Simulation summary

| crystal | case | theory | remark | result |
|---|---|---|---|---|
| the reaction NiI* → Ni* + I* on Al-terminated Ni2Al3(10-11) | - | harmonic transition-state theory on optB88-vdW//rev-vdW-DF2 | the same calculation in rev-vdW-DF2 missed its lab check on barriers | lg(k$_{fwd}$/s⁻¹) at 200 °C 8.4; lg(k$_{fwd}$/s⁻¹) at 300 °C 9.0; lg(k$_{fwd}$/s⁻¹) at 400 °C 9.5; log10 of the site-normalized backward rate constant in s⁻¹ at unit coverages, 300 °C 11.1 |
| HfNCl(ads) → HfCl(ads) + N(ads) on HfN(100) (Hf/N termination) | - | harmonic transition-state theory on r²SCAN+rVV10//rev-vdW-DF2 | the same calculation in rev-vdW-DF2 missed its lab check on barriers | lg(k$_{fwd}$/s⁻¹) at 200 °C -23.3; lg(k$_{fwd}$/s⁻¹) at 300 °C -17.0; lg(k$_{fwd}$/s⁻¹) at 400 °C -12.5; log10 of the site-normalized backward rate constant in s⁻¹ at unit coverages, 300 °C 7.6 |
| the reaction MoI* → Mo* + I* on Si-terminated Mo5Si3(110) | - | harmonic transition-state theory on RPBE//rev-vdW-DF2 | - | lg(k$_{fwd}$/s⁻¹) at 200 °C -0.9; lg(k$_{fwd}$/s⁻¹) at 300 °C 1.5; lg(k$_{fwd}$/s⁻¹) at 400 °C 3.2; log10 of the site-normalized backward rate constant in s⁻¹ at unit coverages, 300 °C 6.1 |
| dissociation of adsorbed SiHI$_{3}$ into adsorbed SiHI$_{2}$ and I on Si/Ti-terminated C54 TiSi$_{2}$(131) (a < b < c setting) | - | harmonic transition-state theory on rev-vdW-DF2 | this method missed its lab check on barriers; it probably has a faster way to split; further bonds break past the saddle | lg(k$_{fwd}$/s⁻¹) at 200 °C 12.4; lg(k$_{fwd}$/s⁻¹) at 300 °C 12.4; lg(k$_{fwd}$/s⁻¹) at 400 °C 12.5; log10 of the site-normalized backward rate constant in s⁻¹ at unit coverages, 300 °C 3.5; log10 of the reaction probability per incident gas molecule at 300 °C 0.0 |
| reaction Al(EtCp)Cl* → Al(EtCp)* + Cl* on Al-terminated NiAl(100) | - | harmonic transition-state theory on RPBE//rev-vdW-DF2 | an adsorbate's ring lies on the surface, and has nearly left its metal | lg(k$_{fwd}$/s⁻¹) at 200 °C 8.7; lg(k$_{fwd}$/s⁻¹) at 300 °C 9.5; lg(k$_{fwd}$/s⁻¹) at 400 °C 10.0; log10 of the site-normalized backward rate constant in s⁻¹ at unit coverages, 300 °C 7.8 |
| the reaction H2* → 2 H* on Mo(321) precovered with 2.4 acac per nm² | 1.67 nm² cell, acac: acetylacetonate | harmonic transition-state theory on RPBE//rev-vdW-DF2 | it may split as it lands | lg(k$_{fwd}$/s⁻¹) at 200 °C 13.0; lg(k$_{fwd}$/s⁻¹) at 300 °C 13.1; lg(k$_{fwd}$/s⁻¹) at 400 °C 13.1 |
| reaction SiCl4* → SiCl3* + Cl* on Si-terminated PtSi(011) (axes b < a < c) precovered with 3.8 PF3 per nm² | 1.58 nm² cell | harmonic transition-state theory on r²SCAN+rVV10//rev-vdW-DF2 | the same calculation in rev-vdW-DF2 missed its lab check on clean surfaces' barriers; the layer has a lower arrangement that the search missed; the barrier may be too high, as the path starts above the reactants' lowest state; the surface itself rearranges; the layer rearranges into a higher form than its reference, and a lower one may exist; may be too fast, as any rise to the separated fragments isn't counted | lg(k$_{fwd}$/s⁻¹) at 200 °C -0.8; lg(k$_{fwd}$/s⁻¹) at 300 °C 1.5; lg(k$_{fwd}$/s⁻¹) at 400 °C 3.1; log10 of the unblocked reaction probability per gas-surface encounter at 300 °C (no blocking by the layer) -10.9 |
| the reaction AlH(CH3)2* → AlH(CH3)* + CH3* on Al/Sc-terminated Al3Sc(111) precovered with 2.5 Me-amd per nm² | 2.03 nm² cell, Me-amd: N,N'-dimethylacetamidinate | harmonic transition-state theory on rev-vdW-DF2 | this method missed its lab check on clean surfaces' barriers; the barrier may be too high, as the path starts above the reactants' lowest state; the surface itself rearranges; the layer rearranges into a higher form than its reference, and a lower one may exist | lg(k$_{fwd}$/s⁻¹) at 200 °C 3.3; lg(k$_{fwd}$/s⁻¹) at 300 °C 4.8; lg(k$_{fwd}$/s⁻¹) at 400 °C 5.9; log10 of the site-normalized backward rate constant in s⁻¹ at unit coverages, 300 °C 6.1; log10 of the unblocked reaction probability per gas-surface encounter at 300 °C (no blocking by the layer) -0.1 |
| Ir(acac)(CO)$_{2}$* → Ir(acac)(CO)* + CO* step on iridium (111) bearing 23.0 B per nm² | 1.61 nm² cell, acac: acetylacetonate | harmonic transition-state theory on rev-vdW-DF2 | this method missed its lab check on clean surfaces' barriers; the layer has a lower arrangement that the search missed; the barrier may be far too high, as the path may not begin at the reactant's lowest pose; the surface itself rearranges; the search may have missed a lower arrangement of the layer; may be too fast, as any rise to the separated fragments isn't counted | lg(k$_{fwd}$/s⁻¹) at 200 °C 6.8; lg(k$_{fwd}$/s⁻¹) at 300 °C 8.1; lg(k$_{fwd}$/s⁻¹) at 400 °C 9.1; log10 of the reaction probability per incident gas molecule at 300 °C 0.0 |
| reaction MoCp2* → Mo(Cp)* + (Cp)* on Si-terminated Mo3Si(110) | - | harmonic transition-state theory on RPBE//rev-vdW-DF2 | an adsorbate's ring lies on the surface, and has nearly left its metal | lg(k$_{fwd}$/s⁻¹) at 200 °C 13.0; lg(k$_{fwd}$/s⁻¹) at 300 °C 13.1; lg(k$_{fwd}$/s⁻¹) at 400 °C 13.1 |
| reaction Si$_{2}$H$_{6}$* → SiH$_{3}$SiH$_{2}$* + H* on Si-terminated TaSi$_{2}$(10$\bar{1}$2) precovered with 7.9 CH$_{3}$ per nm² | 1.53 nm² cell | harmonic transition-state theory on optB88-vdW//rev-vdW-DF2 | the same calculation in rev-vdW-DF2 missed its lab check on clean surfaces' barriers; the surface itself rearranges; an adsorbed state may be short-lived; it may split as it lands; the layer has a lower arrangement that the search missed; the layer rearranges into a higher form than its reference, and a lower one may exist; the barrier may be too low, as DFT didn't follow the whole path | lg(k$_{fwd}$/s⁻¹) at 200 °C 5.7; lg(k$_{fwd}$/s⁻¹) at 300 °C 6.5; lg(k$_{fwd}$/s⁻¹) at 400 °C 7.0 |
| CoH(PF$_{3}$)$_{4}$* → Co(PF$_{3}$)$_{4}$* + H* on Co/Si-terminated CoSi(100) with 10.2 H per nm² already adsorbed | 1.56 nm² cell | harmonic transition-state theory on r²SCAN+rVV10//rev-vdW-DF2 | the same calculation in rev-vdW-DF2 missed its lab check on clean surfaces' barriers; the barrier may be too high, as the path starts above the reactants' lowest state; no saddle, and the path may rise further; the slab's lower magnetic state isn't used; may be too fast, as any rise to the separated fragments isn't counted | lg(k$_{fwd}$/s⁻¹) at 200 °C 6.7; lg(k$_{fwd}$/s⁻¹) at 300 °C 7.6; lg(k$_{fwd}$/s⁻¹) at 400 °C 8.3; log10 of the unblocked reaction probability per gas-surface encounter at 300 °C (no blocking by the layer) -4.8 |
| the reaction HCl* → Cl* + H* on Si-terminated NiSi2(111) precovered with 9.5 Cl per nm² | 1.15 nm² cell | harmonic transition-state theory on r²SCAN+rVV10//rev-vdW-DF2 | the same calculation in rev-vdW-DF2 missed its lab check on clean surfaces' barriers; the surface itself rearranges; the layer rearranges into a higher form than its reference, and a lower one may exist | lg(k$_{fwd}$/s⁻¹) at 200 °C -2.4; lg(k$_{fwd}$/s⁻¹) at 300 °C 0.0; lg(k$_{fwd}$/s⁻¹) at 400 °C 1.7; log10 of the site-normalized backward rate constant in s⁻¹ at unit coverages, 300 °C 1.0; log10 of the unblocked reaction probability per gas-surface encounter at 300 °C (no blocking by the layer) -12.4 |
| the reaction W(C6H6)* → W* + C6H6* on W(110) | - | harmonic transition-state theory on optB88-vdW//rev-vdW-DF2 | the same calculation in rev-vdW-DF2 missed its lab check on barriers; an adsorbate's ring lies on the surface, and has nearly left its metal | lg(k$_{fwd}$/s⁻¹) at 200 °C 9.0; lg(k$_{fwd}$/s⁻¹) at 300 °C 9.7; lg(k$_{fwd}$/s⁻¹) at 400 °C 10.2 |
| NH$_{3}$* + Br* -> NH$_{2}$* + HBr* on Mo/Si-terminated tetragonal MoSi$_{2}$ (110) | - | harmonic transition-state theory on r²SCAN+rVV10//rev-vdW-DF2 | the same calculation in rev-vdW-DF2 missed its lab check on barriers | log10 k$_{fwd}$ (s⁻¹ per site, unit coverages) at 200 °C -4.3; log10 k$_{fwd}$ (s⁻¹ per site, unit coverages) at 300 °C -1.5; log10 k$_{fwd}$ (s⁻¹ per site, unit coverages) at 400 °C 0.4; log10 of the site-normalized backward rate constant in s⁻¹ at unit coverages, 300 °C 10.1 |
| the reaction Al(CH3CH(CH2)CH3)(iPr-amd)* → Al(iPr-amd)* + CH3CH(CH2)CH3* on Al/Cu-terminated θ-CuAl2(101) | iPr-amd: N,N'-diisopropylacetamidinate | harmonic transition-state theory on rev-vdW-DF2 | this method missed its lab check on barriers | lg(k$_{fwd}$/s⁻¹) at 200 °C 6.0; lg(k$_{fwd}$/s⁻¹) at 300 °C 7.4; lg(k$_{fwd}$/s⁻¹) at 400 °C 8.3; log10 of the site-normalized backward rate constant in s⁻¹ at unit coverages, 300 °C 9.0 |